With r2SCAN, we obtain for RbAuAl2Te4 (space group P1) an elastic shear modulus of 5 GPa and an elastic modulus of 13 GPa.
Calculations on Ti3TaFe8AlSi3 (space group Pm-3m) with r2SCAN yield an elastic shear modulus of 166 GPa and an elastic modulus of 406 GPa.